r2SCAN+rVV10 predicts that ordered Ta1.6Nb0.4B (space group C2/m) (in the Ta8Nb2C5 lattice) has a computed band gap of 0.0 eV.
DFT (PBEsol) predicts that a free-standing 2D crystal of ordered In0.75Ga0.25S (isotropic in-plane strain of -0.5%) (remark: doubtful) has an ionization potential of 6.5 eV.